Calculated properties

When neutral antisite Ag on the Pd sublattice in cubic Pd2AgZn (Fm-3m) (32-atom simulation cell, with respect to the elemental phases) is calculated with PET-OMAD-S (machine-learned potential), the E_f is 0.53 eV.

We ran HISS on a (010) slab of monoclinic Zn5SSe2Te2 (Cm) (6.1-Å-thick slab) and found that its VBM depth below vacuum is 6.34 eV.

We ran GGA-PBEsol on the neutral As self-interstitial in tetragonal USAs (P4/nmm) (24-atom simulation cell) and found that its largest displacement of a host atom is 2.025 angstrom.

When FeAg6Cu2 (Fmmm) is calculated with MACE-MPA-0 (machine-learned potential), the formation energy from the elements is 0.18 eV atom⁻¹.

When a Se-on-P substitution (6-fold site) in monoclinic Ca3Al2P4 (C2/c) (1 in every 16 substituted) is calculated with r²SCAN+rVV10, the energy of substitution is 0.20 eV.

When a (001) slab of monoclinic Sc3Se2S2 (C2/m) (12.8-Å-thick slab) is calculated with GGA-PBEsol, the γ_surf is 0.48 J m-2.

When a (10-11) slab of rhombohedral PdNi2Sn4 (R-3m) (10.6-Å-thick slab) is calculated with HSE06 hybrid DFT, the density of states N(E) averaged over approximately E_F ± 0.2 eV is 0.350 states/eV per atom.

When a (100) slab of tetragonal ThAsS (P4/nmm) (4.0-Å-thick slab) is calculated with MACE-MPA-0 (machine-learned potential), the γ_surf is 0.68 J m-2.